Calculated properties

| Formula | Case | Method | Remark | Result |
|---|---|---|---|---|
| Hf(OtBu)4 adsorbed on amorphous Si3N4 with 4.3 NH2 and 4.3 NH per nm² | coverage 0.43 per nm², intact | r²SCAN+rVV10 | not checked against measurements; one small patch, and a learned potential made the glass; the surface is metastable, as it has a lower form | electronic adsorption energy ΔE_ads, exothermic negative -1.18 eV |
| HNEt2 adsorbed on bare Ge(100), with buckled dimers (p(2×2)) | molecular adsorption, coverage 0.78 nm⁻² | HSE06-D3//r²SCAN+rVV10 | the same calculation in r2SCAN+rVV10 missed its lab check | electronic adsorption energy ΔE_ads, exothermic negative -1.65 eV |
| N₂ adsorbed on Mo(110) already carrying 7.1 NH adsorbates per square nanometre | surface cell area 1.12 nm² | rev-vdW-DF2 | this method missed its lab check on clean surfaces; the layer has a lower arrangement that the search missed; the search may have missed a lower arrangement of the layer | adsorbate binding energy (negative = attractive) -1.11 eV; weakening of adsorption relative to the clean surface (positive if weaker) 0.50 eV |
| dicobalt hexacarbonyl tert-butylacetylene adsorbed on α-cristobalite SiO2(101) with 4.9 Si-CH3 per nm² | molecular adsorption, coverage 0.61 nm⁻² | ωB97M-V//r²SCAN+rVV10 | not checked against measurements | electronic adsorption energy ΔE_ads, exothermic negative -0.64 eV |
| C2H4 adsorbed on hydroxylated monoclinic HfO2(-111), with 2.3 terminal OH and 2.3 bridging OH per nm² | coverage 0.76 per nm², intact | HSE06-D3//r²SCAN+rVV10 | not checked against measurements | electronic adsorption energy ΔE_ads, exothermic negative -0.60 eV |
| NH₂ on fluorinated rutile TiO₂(110) (5.2 terminal F and 5.2 bridging F per nm²) | molecular adsorption, coverage 0.87 nm⁻² | RPBE-D3//r²SCAN+rVV10 | not checked against measurements; depends on the slab's thickness; the surface is metastable, as it has a lower form | electronic adsorption energy ΔE_ads, exothermic negative -0.31 eV |
| C2F4 adsorbed on hydroxylated α-Al2O3(0001), with 15.3 bridging OH per nm² | coverage 0.73 per nm², intact | HSE06-D3//r²SCAN+rVV10 | not checked against measurements | electronic adsorption energy ΔE_ads, exothermic negative -0.41 eV |
| CH₃CHCH₂ on Ru/Si-terminated RuSi(110) (CsCl prototype) | - | RPBE//rev-vdW-DF2 | the same calculation in rev-vdW-DF2 missed its lab check | adsorbate binding energy (negative = attractive) -0.05 eV; ΔE_form (ref. CH₄(g) and H₂(g)) 2.99 eV |
| Ir(acac)3(ads) on Ir(211) | acac: acetylacetonate | optB88-vdW//rev-vdW-DF2 | the same calculation in rev-vdW-DF2 missed its lab check | adsorbate binding energy (negative = attractive) -3.32 eV; E_f (vs. Ir(s), CH₄(g), H₂O(g), H₂(g)) 13.35 eV |
| BCl₃ on an otherwise clean Pd(111) surface | molecular adsorption, coverage 0.95 nm⁻² | vdW-DF2 | the same calculation in r2SCAN+rVV10 missed its lab check | electronic adsorption energy ΔE_ads, exothermic negative -0.60 eV |
| CO adsorbed on Ru(0001) precovered with 11.8 O per nm² | 1.02 nm² cell | rev-vdW-DF2 | this method missed its lab check on clean surfaces | adsorbate binding energy (negative = attractive) -1.65 eV; weakening of adsorption relative to the clean surface (positive if weaker) 0.38 eV |
| dicobalt hexacarbonyl tert-butylacetylene adsorbed on Si(100)-(2×1), with one OH and one H on each dimer, and every OH on the same side of the row | molecular adsorption, coverage 0.42 nm⁻² | RPBE-D3//r²SCAN+rVV10 | not checked against measurements | electronic adsorption energy ΔE_ads, exothermic negative -0.68 eV |
| cyclo[C(CHCH3)CHCHCHCH] adsorbed on Ni-terminated δ-Ni2Si(100) (axes b < a < c) | - | rev-vdW-DF2 | this method missed its lab check | adsorbate binding energy (negative = attractive) -2.70 eV; ΔE_form (ref. CH₄(g) and H₂(g)) 5.58 eV |
| SiH₄ on unpassivated MgO(100) | molecular adsorption, coverage 0.71 nm⁻² | r²SCAN+rVV10 | not checked against measurements | electronic adsorption energy ΔE_ads, exothermic negative -0.34 eV |
| NH₃ on unpassivated TiC(100) | molecular adsorption, coverage 0.82 nm⁻² | r²SCAN+rVV10 | this method missed its lab check | electronic adsorption energy ΔE_ads, exothermic negative -0.96 eV |
| H2O adsorbed on bare Al(111) | coverage 0.91 per nm², intact | r²SCAN+rVV10 | this method missed its lab check | electronic adsorption energy ΔE_ads, exothermic negative -0.42 eV |